DFT-r2SCAN gives an Rh atom dissolved interstitially in amorphous Ta$_3$N$_5$ (charge +1, mean over cells' lowest sites) (remark: a learned potential made the glass) a Q$_B$(Rh) of 0.48 e and a total magnetization of 0.0 Bohr magnetons. DFT-r2SCAN predicts that Rh on Ni's site in NiSi2 (Fm-3m) has a net Bader charge of rhodium of -1.59 e, a Rh magnetic moment of 0 Bohr magnetons and a closest Rh-Si contact of 2.41 Å.